First-principles data

| formula | case | theory | remark | Bader atomic charge q(Ir) in the electronic ground state [e] | QTAIM charge of Ir in the presence of the core hole, including the hole's charge [e] |
|---|---|---|---|---|---|
| bare Ir(111) | surface Ir atom (bonded to H and 9 Ir, and to C of the adsorbate; 0.1 Å above the adsorbate-free surface's top heavy atom) beside reacted dicobalt hexacarbonyl tert-butylacetylene (split into C10H9Co2O4 (on Ir), 2 × CO (on Ir) and H (on Ir)), coverage 0.63 per nm² | r2SCAN on r2SCAN+rVV10 geometries | other products may be lower | 0.11 | -0.05 |